CdSnO3 [C2/m]; MACE-MPA-0 (machine-learned potential); lowest optical phonon at the zone centre (negative if imaginary): -76.61 cm⁻¹
C4 Nb1 Ta1 V1 Zr1 [No. 160]; PET-OMat-S (machine-learned potential); lowest optical phonon at the zone centre (negative if imaginary): 98.84 cm⁻¹
CuAu-ordered GaSb0.5As0.5 [No. 115]; PET-MAD-S 1.6 (machine-learned potential); lowest optical phonon at the zone centre (negative if imaginary): 72.35 cm⁻¹
Ge7 Si5 [No. 8]; MACE-MPA-0 (machine-learned potential); lowest optical phonon at the zone centre (negative if imaginary): 80.81 cm⁻¹
Mn2CoPd intermetallic [No. 123]; SevenNet-l3i5 (machine-learned potential); lowest optical phonon at the zone centre (negative if imaginary): 124.0 cm⁻¹
ordered RuGe0.25Si0.75 [No. 6]; PET-OMat-S (machine-learned potential); lowest optical phonon at the zone centre (negative if imaginary): 118.6 cm⁻¹
TaTiW2 intermetallic [No. 47]; PET-MAD-S 1.6 (machine-learned potential); lowest optical phonon at the zone centre (negative if imaginary): 113.5 cm⁻¹
vacancy-ordered double perovskite cesium hexachlorogermanate; PBE; lowest optical phonon at the zone centre (negative if imaginary): 42.97 cm⁻¹; mean electronic relative permittivity: 2.741; long-wavelength refractive index (mean over directions): 1.655; birefringence (extraordinary less ordinary index): 0.000 [expt.: refractive index = 1.68 (I1_1, at 589 nm)]
1T-titanium diselenide [No. 164], -2.4% biaxial strain in the (0001) plane, other dimensions held; PBE+D3(BJ); lowest optical phonon at the zone centre (negative if imaginary): 142.5 cm⁻¹
brookite titania; PBE; lowest optical phonon at the zone centre (negative if imaginary): 102.9 cm⁻¹
lithium niobium arsenide (Li7NbAs4) [No. 15]; PET-OMat-S+D3(BJ) (machine-learned potential); lowest optical phonon at the zone centre (negative if imaginary): 67.15 cm⁻¹
RuCoAl2 intermetallic [No. 225], -0.8% uniaxial strain along [111]; PET-OMat-S (machine-learned potential); lowest optical phonon at the zone centre (negative if imaginary): 209.7 cm⁻¹
AuCu2 intermetallic [No. 227]; EAM (force field); lowest optical phonon at the zone centre (negative if imaginary): 26.48 cm⁻¹
cubic BZO [No. 221], at 6 GPa; PET-OMat-S (machine-learned potential); lowest optical phonon at the zone centre (negative if imaginary): 119.5 cm⁻¹
AsAlNP [R3m]; LDA; lowest optical phonon at the zone centre (negative if imaginary): 121.0 cm⁻¹
ordered Ga0.5Al0.5P0.25Sb0.75 [No. 6], +2.25% biaxial strain in the (001) plane, other dimensions held; MACE-MPA-0+D3(BJ) (machine-learned potential); lowest optical phonon at the zone centre (negative if imaginary): 52.82 cm⁻¹
Ge1 Si2 [No. 44], +1.6% biaxial strain in the (001) plane, other dimensions held; r2SCAN; lowest optical phonon at the zone centre (negative if imaginary): 109.2 cm⁻¹
ordered Mg0.5Zn0.5Te [No. 115]; PBE; lowest optical phonon at the zone centre (negative if imaginary): 56.97 cm⁻¹
Hf4ZrN5 [R-3m]; MACE-MPA-0 (machine-learned potential); lowest optical phonon at the zone centre (negative if imaginary): 69.71 cm⁻¹
trigonal selenium [No. 154], +0.8% biaxial strain in the (10-10) plane; PBE+D3(BJ); lowest optical phonon at the zone centre (negative if imaginary): 125.4 cm⁻¹
Al4P3As [Cm], +3.6% biaxial strain in the (001) plane, other dimensions held; PBE; lowest optical phonon at the zone centre (negative if imaginary): 99.99 cm⁻¹; mean electronic relative permittivity: 8.768; long-wavelength refractive index (mean over directions): 2.961
wurtzite aluminum antimonide; PBEsol; lowest optical phonon at the zone centre (negative if imaginary): 44.31 cm⁻¹
hafnium zirconium sulfide (Hf2ZrS6) [No. 164], -0.75% uniaxial strain along [1-100]; r2SCAN+D3(BJ); lowest optical phonon at the zone centre (negative if imaginary): 20.47 cm⁻¹; mean electronic relative permittivity: 7.771; long-wavelength refractive index (mean over directions): 2.788
indium gallium aluminum phosphide (InGa3Al2P6) [No. 156]; PBEsol; lowest optical phonon at the zone centre (negative if imaginary): 41.08 cm⁻¹
zinc-blende gallium(III) arsenide, +1.5% biaxial strain in the (001) plane; revPBE; lowest optical phonon at the zone centre (negative if imaginary): 245.1 cm⁻¹
As1 La1 Li3 P1 [No. 156]; PBE; lowest optical phonon at the zone centre (negative if imaginary): 105.5 cm⁻¹
ordered In0.5Al0.5As0.5P0.5 [No. 156]; r2SCAN; lowest optical phonon at the zone centre (negative if imaginary): 64.86 cm⁻¹
zinc telluride (ZnTe) [No. 181]; Stillinger-Weber (force field) (remark: doubtful: it relaxed to a cell whose proportions differ from the given one's by over 8%); lowest optical phonon at the zone centre (negative if imaginary): 58.41 cm⁻¹
AgCuAl intermetallic [No. 156]; r2SCAN; lowest optical phonon at the zone centre (negative if imaginary): 79.18 cm⁻¹
titanium orthosilicate (TiSiO4) [No. 166]; rigid-ion Morse (force field); lowest optical phonon at the zone centre (negative if imaginary): -174.8 cm⁻¹
WC-type molybdenum phosphide; PET-MAD-S 1.6 (machine-learned potential); lowest optical phonon at the zone centre (negative if imaginary): 342.4 cm⁻¹
zinc germanium nitride (ZnGeN2) [No. 166], +1% biaxial strain in the (10-10) plane; PBEsol; lowest optical phonon at the zone centre (negative if imaginary): 57.53 cm⁻¹